First-principles data

At the r2SCANh level, ordered Hf₀.₇₅Ti₀.₂₅SnO₃ (space group Pm, No. 6) (remark: without LO-TO splitting) shows a top zone-centre optical mode of 780 cm⁻¹.
According to HSE06, orthorhombic HfSrO₃ (space group Pnma, No. 62) has a largest eigenvalue of the κ_l tensor at 300 K (HSE06 + BTE) of 4.48 W m⁻¹ K⁻¹.